Computed values

crystal & space group & system & method & remark & result \\
\hline
CuSnZnMnSe4 & C2 & - & DFT (PBEsol) & - & calculated energy band gap 0.0 eV \\
IrNi3Si2 & Pmc2_1 & Cu at the Ni position (next to 8 Ni and 5 Si), 1/12 substitution & r2SCAN meta-GGA & - & D(E) averaged from about 0.4 eV below to about 0.4 eV above E_F 0.263 states/eV per atom \\
MnNi3 & P6_3/mmc & - & r²SCAN+rVV10 & - & formation enthalpy -0.2 eV/atom \\
aluminum vanadate & C2/m & - & DFT (PBEsol) & - & mean atomic volume 11 Å^3/atom \\
Pd3PtSn8 & Pm-3m & - & r2SCAN meta-GGA & - & mean atomic volume 23 Å^3/atom \\
Na4MgSi2Se6 & C2 & P at the Si position, 1/4 substitution & r2SCAN meta-GGA & - & cell length a 7.573 Å; unit-cell parameter b 12.00 Å; cell length c 7.065 Å; doped-site bond distance d_avg, averaged over the 4 nearest neighbours 2.364 Å; volume change per atom 0.093 % \\
Pb4Cd2Te3Se3 & C2 & - & PET-MAD-S 1.6 (machine-learned potential) & - & formation enthalpy -0.6 eV/atom \\
Ti4AuN3 & P6_3/mmc & - & HSE12s & - & D(E) averaged from about 0.4 eV below to about 0.4 eV above E_F 0.315 states/eV per atom \\
Hf3TiO8 & P-43m & N at the O position (3-fold site), 1/16 substitution & TM & doubtful: it includes the strain energy of another functional's geometry & substitution energy E_sub 5.3 eV \\
ScTiSnN & P63mc & (10-10) surface, 13.7 Å film & DFT (PBEsol) & - & surface energy σ 2.0 J m-2 \\
Ta2Co3Au2 & R-3m & (0001) surface, 13.3 Å film & DFT (PBEsol) & - & work function φ 5.0 eV \\
Co3Si & Pm-3m & - & HSE06 hybrid DFT & - & D(E) averaged from about 0.4 eV below to about 0.4 eV above E_F 0.254 states/eV per atom; spin polarisation of the electronic states near the Fermi level -4.75 %; maximum spin magnetic moment on a single atom 1.750 μB \\
Li2Pb2S3 & C2/m & - & HSE06 hybrid DFT & - & incompressibility 28 GPa \\
NbWMo2Si8 & I4/mmm & neutral W on the Mo site, 24-atom cell, chemical potentials of the pure elements & WC & doubtful: it includes the strain energy of another functional's geometry & defect formation enthalpy ΔH_f 0.4 eV \\
cadmium diarsenide & Pna2_1 & (100) surface, t_film = 10.3 Å & HSE06 hybrid DFT & - & electron affinity 3.3 eV \\
V5Ru2Fe & I4/mmm & - & DFT (PBEsol) & without LO-TO splitting & highest Γ-point phonon frequency 325 1/cm \\